Calculated properties

At the DFT-r2SCAN level, a Ga atom (bonded to 4 O; 3.01 Å from the defect) at an O vacancy (charge +2; the missing O was bonded to 1 In and 2 Ga; nearest metals In at 2.0 Å, Ga at 2.7 Å, Ga at 3.0 Å, Ga at 3.2 Å and Ga at 3.7 Å) in a-InGaZnO<sub>4</sub> at a low density of 4.75 g/cm³ (remark: not checked against measurements; a learned potential made the glass; includes a lasting rearrangement of the glass; without the cell's charged background, about 0.2 eV higher per unit of positive charge; with the core hole its sign may differ) shows an initial-state Ga 1s binding-energy shift (relative to its element's mean in the defect-free film) of -0.05 eV and an initial-state Ga 1s binding-energy shift (relative to the same atom without the defect) of 0.02 eV.